Calculated properties

Compound, System, Theory, Theoretical energy gap of the unreacted thin slab including surface states [eV], top of the slab's occupied states referenced to vacuum before the step [eV], Lowest unoccupied orbital energy of the unreacted slab on the vacuum scale [eV], Theoretical band gap of the thin slab at the transition state (surface states included) [eV], Theoretical thin-slab band gap including surface states after the reaction and removal of any gaseous product [eV], Slab HOMO energy vs. vacuum after reaction (any gas-phase product removed) [eV]
α-cristobalite SiO2(101) surface with 4.9 single silanol groups/nm², "reaction O-H* + In(acac)3 → O-In(acac)2* + Hacac (first ligand exchange), simulation box cross-sectional area: 1.63 nm2", HSE06-D3(BJ)//r2SCAN+rVV10, 7.75, -9.20, -1.44, 4.07, 4.26, -6.44